Computed values

We ran r2SCAN on the (0 0 1) orthorhombic Bi<sub>2</sub>Ca surface (No. 63) (thickness t = 6.8 Å) and found that its work function is 3.97 eV.

We ran HSE06@PBE on tetragonal ordered Sr<sub>0.5</sub>Ca<sub>0.5</sub>SnO<sub>3</sub> (No. 121) and found that its theoretical band gap is 3.69 eV.

We ran PBE on the (001) surface of rock-salt HfC (Fm-3m) (9.2 Å film) and found that its work function is 3.97 eV. Experimentally, HfC (Fm-3m) has a work function of 3.47 eV (298 K).

We ran MACE-MPA-0 (machine-learned potential) on MnCoPdNi (Pmm2) and found that its bulk modulus is 163 GPa.

We ran PET-OMAD-S (machine-learned potential) on a neutral vacancy on the Ti sublattice (VTi) in beta-AuTi<sub>3</sub> (No. 223) (32-atom cell, Au-rich growth conditions) and found that its defect formation energy is 1.73 eV.

We ran PBE on rhombohedral Sn<sub>3</sub>TiS<sub>8</sub> (No. 166) and found that its energy of formation is -0.62 eV per atom.

When the (110) surface of rock-salt LaSe (Fm-3m) (10.6 Å film) is calculated with rev-vdW-DF2 (remark: doubtful: it includes the strain energy of another functional's geometry), the surface energy is 1.10 J/m².

We ran LDA on tetragonal BiBa<sub>4</sub>Sb (No. 107) and found that its density of states within about 0.4 eV of the Fermi level is 0.654 states/eV per atom.

We ran r2SCAN+rVV10 on Te-site Sb (SbTe) (site 1 of 2) in trigonal ordered WS<sub>0.5</sub>Se<sub>0.5</sub>Te (No. 156) (1/8 substitution) and found that its substitution energy is 1.02 eV.

We ran PBE on Pt-site Pd (PdPt) in orthorhombic Sn<sub>4</sub>Pt (No. 68) (25% Pd doping) (remark: doubtful: differences from other cells or methods may come from unequal k-meshes, smearings or other settings) and found that its lattice constant a is 6.549 Å, its lattice constant b is 11.63 Å, its lattice constant c is 6.519 Å and its change in volume per atom is 0.326 %.

We ran PBE on Se substituting for Br in Rb3Cl2Br (P-6m2) (1 in 4) and found that its lattice constant a is 4.655 Å, its lattice constant c is 12.62 Å, its mean distance from the doped site to its 6 nearest neighbours is 3.503 Å and its change in volume per atom is 0.257 %.

We ran PBE on InGa2Al3N6 (Cm) (remark: doubtful) and found that its hole mass (harmonic mean over directions) is 0.651 m_e.